Formula, Symmetry, Theory, Remark, Relative energy E_rel (reference: C222 ordering) [meV atom⁻¹]
Cd1 Hg2 Mg2 Te5, No. 22, hybrid DFT (HSE06), -, -2.268
Co3 Lu2 Ni1 Si4, No. 24, hybrid DFT (HSE06), doubtful: it includes the strain energy of another functional's geometry, 0.853
Al3 Ga3 Mn2, No. 10, DFT (r2SCAN), doubtful: it includes the strain energy of another functional's geometry, 15.01